Calculated properties

Formula; System; Theory; Remark; Defect-induced initial-state N 1s core-level shift for one atom 2.7 Å from the defect center [eV]; Defect-induced initial-state Si 2p core-level shift for one atom 2.8 Å from the defect center [eV]; Initial-state contribution to the defect-induced Si 2p binding-energy shift ΔEB of an individual atom 2.9 Å from the defect center (algebraically lower of 2 distinct shifts at that distance) [eV]; Defect-induced Si 2p core-level binding energy shift (initial-state approximation, single atom at 2.9 Å from the defect centre, higher-valued of 2 groups there) [eV]; Defect-induced initial-state N 1s core-level shift for one atom 3.0 Å from the defect center [eV]; Defect-induced initial-state N 1s core-level shift for one atom 3.1 Å from the defect center [eV]
Si3N4 on the polar faces of GaN; "Si dangling bond (backed by three N) (charge +1; 4.9 Å into the amorphous Si3N4 from the interface at the N face (000-1) of GaN; nearest its centre are Si at 0.0 Å, N at 1.6 Å and N at 1.6 Å) in a stack"; PBEsol on HSE06 geometries; "atoms' shifts narrowly missed their lab check; one small model of the interface"; 0.76; 0.55; 0.66; 0.74; 0.57; 0.56